First-principles data

| Crystal | Case | Theory | Remark | Result |
|---|---|---|---|---|
| AbbA/CaaC/AccA/CbbC-stacked 4-layer GaSe | sites lettered from the bottom, anions in capitals | rev-vdW-DF2 | not checked against measurements; sensitive to the choice of valence shells | interlayer binding energy (per interface) 15.58 meV/Å² |
| a bilayer of ZrSSe (S-Zr-Se from the bottom) sliding from AbC AbC to AbC BcA stacking | sites lettered from the bottom, anions in capitals | optB86b-vdW | not checked against measurements; sensitive to the choice of valence shells | interlayer binding energy (in AbC AbC stacking) 22.46 meV/Å²; sliding barrier (out of AbC AbC stacking) 33.19 meV per unit cell; sliding barrier per area (out of AbC AbC stacking) 2.787 meV/Å²; sliding barrier (out of AbC BcA stacking) 2.70 meV per unit cell; peak interlayer shear stress (out of AbC AbC stacking) 501 MPa |
| MoS<sub>2</sub>, 5 layers, stacking AbA BcB CbC BaB AcA | sites lettered from the bottom, anions in capitals | rev-vdW-DF2 | not checked against measurements; this method probably binds layers somewhat too strongly | interlayer binding energy (per interface) 22.69 meV/Å² |
| 5-layer stack of H-MoTe2 in AbA BcB AbA CaC AbA stacking | sites lettered from the bottom, anions in capitals | rev-vdW-DF2 | not checked against measurements; sensitive to the choice of valence shells | interlayer binding energy (per interface) 22.83 meV/Å² |
| 180°-twisted (antiparallel) PtS<sub>2</sub> bilayer whose stacking slides from AbC AcB to AbC BaC | at +4% biaxial strain, sites lettered from the bottom, anions in capitals | rev-vdW-DF2 | not checked against measurements; this method probably binds layers somewhat too strongly | interlayer binding energy 21.71 meV/Å²; sliding barrier 29.14 meV per unit cell; sliding barrier per area 2.473 meV/Å² |
| a 5-layer stack of BN in Ab Bc Ab Ca Ab stacking | sites lettered from the bottom, anions in capitals | rev-vdW-DF2 | not checked against measurements; this method probably binds layers somewhat too strongly | interlayer binding energy (per interface) 21.32 meV/Å² |
| bilayer of α-In2Se3-type Ga2Te3 (fourfold side down) sliding from AbBcA BcCaB to AbBcA CaAbC stacking | sites lettered from the bottom, anions in capitals | rev-vdW-DF2 | not checked against measurements; rough, as the gap is nearly or fully closed; a layer's own planes slip at some shifts, so it may keep its form only by symmetry; sensitive to the choice of valence shells | interlayer binding energy (in AbBcA BcCaB stacking) 19.51 meV/Å² |
| bilayer of GaSe-type GaInS2 (S-Ga-In-S from the bottom) on HfSe2 sliding from AbC AccA to AbC BaaB stacking | sites lettered from the bottom, anions in capitals, strained to a common lattice | rev-vdW-DF2 | not checked against measurements; sensitive to the choice of valence shells | interlayer binding energy (in AbC AccA stacking) 17.25 meV/Å²; sliding barrier (out of AbC AccA stacking) 19.86 meV per unit cell; sliding barrier per area (out of AbC AccA stacking) 1.645 meV/Å²; sliding barrier (out of AbC BaaB stacking) 9.44 meV per unit cell; peak interlayer shear stress (out of AbC AccA stacking) 342 MPa |
| AcBbA BcCaB to AcBbA CaAbC sliding transition in a bilayer of α-In<sub>2</sub>Se<sub>3</sub>-type Al<sub>2</sub>Te<sub>3</sub> with the fourfold sides facing | sites lettered from the bottom, anions in capitals | optB86b-vdW | not checked against measurements; sensitive to the choice of valence shells | interlayer binding energy 18.60 meV/Å²; peak interlayer shear stress 285 MPa |
| a bilayer of SnSSe (Se-Sn-S from the bottom) on PtSe2 sliding from AbC AcB to AbC BaC stacking | sites lettered from the bottom, anions in capitals, strained to a common lattice | r2SCAN+rVV10 | not checked against measurements | interlayer binding energy (in AbC BaC stacking) 17.54 meV/Å²; sliding barrier (out of AbC BaC stacking) 18.77 meV per unit cell; sliding barrier per area (out of AbC BaC stacking) 1.574 meV/Å²; sliding barrier (out of AbC AcB stacking) 12.30 meV per unit cell; peak interlayer shear stress (out of AbC BaC stacking) 330 MPa |
| monolayer SnS2 on a polar monolayer of α-In2Se3-type Al2Se3 | 1×1 on 1×1 cells, the polar layer strained to fit, the polar layer's dipole towards SnS2, which lies on its fourfold side | r2SCAN+rVV10 | not checked against measurements; rough, as the gap is nearly or fully closed | interlayer binding energy 16.09 meV/Å²; interlayer spacing between the facing atomic planes 3.220 Å; electrostatic potential step (vacuum above minus below) 1.419 V; electron transfer from the polar layer to SnS2 14.33 ×10¹² cm⁻² |
| AbA-CaC-AbA-BaB stacking polytype of 4-layer WSe<sub>2</sub> | sites lettered from the bottom, anions in capitals | rev-vdW-DF2 | not checked against measurements; sensitive to the choice of valence shells | interlayer binding energy (per interface) 22.65 meV/Å² |